Computed values

Task: estimate the r²SCAN result for an H that isn't a hydroxyl's at an O vacancy holding one H (charge 0; with one electron trapped on metals) in amorphous gallium zinc oxide with an atomic Ga:Zn ratio of 1:5 (remark: not checked against measurements; a learned potential made the glass; such forms are almost never the stable ones; most sites may ionize in a larger cell; some sites aren't minima in HSE06).
Answer: ¹H isotropic hyperfine coupling a_iso averaged over 25 sites 69 MHz, lowest ¹H A_iso among 25 sites 4.0 MHz, maximum ¹H Fermi contact term among 25 sites 219 MHz, 1σ scatter of the ¹H Fermi contact coupling over 25 sites 68 MHz, ¹H A_iso, averaged over the 4 sites where it is bonded to 1 Ga and 1 Zn 97 MHz and A_iso, ¹H (mean, 15 sites bonded to 2 Zn) 70 MHz

Task: estimate the LAK on r²SCAN geometries result for an H atom (neighbours Ga at 1.62 Å (which has 3 O), Zn at 1.81 Å (3 O); nearest O at 2.68 and 2.83 Å) at an O vacancy holding one H (charge 0; as H on metal; the missing O was bonded to 2 Ga and 1 Zn; nearest metals Zn at 1.8 Å, Ga at 2.0 Å, Ga at 2.8 Å, Ga at 3.7 Å and Ga at 4.0 Å) in amorphous InGaZnO4 of low density (5.24 g/cm³) (remark: not checked against measurements; a learned potential made the glass; this form is never the stable one in HSE06).
Answer: ¹H Fermi contact hyperfine coupling 6.7 MHz, weakest principal hyperfine coupling to the hydrogen-1 nucleus 5.7 MHz, principal ¹H hyperfine coupling constant of intermediate magnitude 5.9 MHz and A_max(¹H) (hyperfine principal value of largest magnitude) 8.5 MHz

Task: estimate the HSE06 on r²SCAN geometries result for an H atom (neighbours Ga at 1.55 Å (which has 3 O), Zn at 2.01 Å (4 O); nearest O at 2.41 and 2.74 Å) at an O vacancy holding one H (charge 0; as H on metal; the missing O was bonded to 2 Ga and 1 Zn; nearest metals Ga at 1.5 Å, Zn at 2.0 Å, In at 3.0 Å, Zn at 3.2 Å and Zn at 3.3 Å) in amorphous oxide with a metal composition of In:Ga:Zn = 1:1:2 (remark: not checked against measurements; a learned potential made the glass; this form is never the stable one in HSE06).
Answer: ¹H Fermi contact hyperfine coupling 12.4 MHz, weakest principal hyperfine coupling to the hydrogen-1 nucleus 10.7 MHz, principal ¹H hyperfine coupling constant of intermediate magnitude 11.0 MHz and A_max(¹H) (hyperfine principal value of largest magnitude) 15.4 MHz